Computed values

Task: estimate the rev-vdW-DF2 result for the Ru(CH2CHCH2)(CH2CHCH)/Ru(0001) adsorption system.
Answer: net atoms-in-molecules (AIM) charge of the adsorbate -0.59 e, adsorption-induced work function shift Δφ for a surface area of 1.02 nm² per adsorbate -1.06 eV and maximum harmonic vibrational wavenumber of the adsorbate 3074 cm⁻¹